Computed values

IrPTe (010) (space group Pmn2$_1$), thickness t = 14.7 Å by SevenNet-l3i5 (machine-learned potential) → surface formation energy 0.98 J/m^2
YScAu2Ge2 (space group P3m1), (11-20) surface, 8.7 Å film by rev-vdW-DF2 (remark: doubtful: it includes the strain energy of another functional's geometry) → surface formation energy 1.42 J/m^2
MgMo$_4$Ir$_5$ (110) (space group P4/mmm), thickness t = 7.8 Å by PBEsol → surface formation energy 3.22 J/m^2
PuRh$_3$ (111) (space group Pm-3m), thickness t = 6.8 Å by SCAN+rVV10 (remark: doubtful: it includes the strain energy of another functional's geometry) → surface formation energy 2.34 J/m^2
Zr$_2$NiP$_2$ (11-20) (space group P6$_3$/mmc), thickness t = 3.7 Å by r2SCAN → surface formation energy 1.89 J/m^2
rhombohedral NiS (11-20), thickness t = 18.8 Å by r2SCAN → surface formation energy 0.67 J/m^2
HfZr$_2$TiN$_4$ (11-20) (space group P3m1), thickness t = 4.6 Å by PET-MAD-S 1.6 (machine-learned potential) → surface formation energy 2.69 J/m^2
Pd8InSn2 (space group Immm), (001) surface, 12.1 Å film by r2SCAN → surface formation energy 1.40 J/m^2